Computed values

Compound	Method	Remark	Energy of reaction with all species adsorbed separately [eV]
cyclo[C(CH2CH3)CH2CH2CH2CH2]* + * → cyclo[C(CH2CH3)CH2CH2CH2CH]* + H* over Rh(211)	optB88-vdW//rev-vdW-DF2	not checked against measurements	-0.68